KRb5Br6 (Cm) was studied in HSE06, where its mean Rb–neighbor distance (6 nearest neighbors) equals 3.484 angstrom and its mean K–neighbor distance (6 nearest neighbors) equals 3.388 angstrom.
Within WC, La substituting for Ca in Ca2YCu4Ge4 (C2/m) (1 in 6) is found to have a density of electronic states g(E) within roughly 0.4 eV on either side of the Fermi level of 0.405 states/eV per atom.
Within r2SCAN+D3(BJ), the (010) surface of LaY2ScO6 (Cm) (3.7 Å film) is found to have a calculated bandgap of 3.5 eV.
HgP2(11-20) (P6_3/mmc) (4.9 Å film) was studied in PBEsol, where its E_vac − E_VBM equals 4.8 eV.